Calculated properties

Within HSE06 ΔSCF on r2SCAN geometries, the N–Si complex (N_O–Si_Ga) in InGaZnO₄ in P2/m, #10 (Ga and Zn ordered in rows, charge 0, on the O site with 2 Ga at 1.90 Å and 2 Zn at 1.99 to 2.34 Å, atom: N with 1 Si at 1.70 Å, 1 Ga at 1.93 Å and 2 Zn at 1.98 to 2.18 Å, part of the defect) (remark: such values missed their lab check) is found to have a N 1s XPS chemical shift vs. N on the O site (q = -1) of 0.81 eV.